Simulation summary

* BaTlSb (barium thallium antimonide) [P6_3mc], (10-10) surface, 12.6 Å film: HSE E_vac − E_VBM 3.39 eV
* SnMgGe2O6 [R3], atomically thin sheet, 3 layers: HISS (remark: doubtful) E_vac − E_VBM 6.92 eV
* CdMgSSe [Cm], (010) surface, 4.2 Å film: HISS E_vac − E_VBM 7.20 eV
* InAl5As6 (indium aluminum arsenide) [C2], (100) surface, 18.3 Å film: EV93 E_vac − E_VBM 5.02 eV
* HgCs2ClBr3 [Immm], (100) surface, 5.4 Å film: r²SCAN E_vac − E_VBM 5.79 eV
* K3Cl2I [P-3m1], (11-20) surface, 6.9 Å film: GGA-PBEsol E_vac − E_VBM 5.20 eV
* R-niobium pentoxide [C2/m], (010) surface, 3.8 Å film: r²SCAN E_vac − E_VBM 7.03 eV; vs observed: Nb2O5 (phase not stated): ionisation energy 7.79 eV
* V3PO7, (11-20) slab, about 8 Å thick (on the ordered crystal's own axes): r²SCAN E_vac − E_VBM 4.42 eV
* alpha-vanadium pentoxide [Pmmn], (100) surface, 3.5 Å film: r²SCAN E_vac − E_VBM 8.03 eV
* potassium azide [R-3m], (11-20) surface, 10.3 Å film: mBEEF E_vac − E_VBM 5.14 eV
* cadmium oxide, (101) slab, about 10 Å thick, with Mg for the outermost Cd: HSE E_vac − E_VBM 6.22 eV
* Y6CoBr10 (yttrium cobalt bromide) [P-1], (010) surface, 8.0 Å film: r2SCAN+rVV10 E_vac − E_VBM 4.07 eV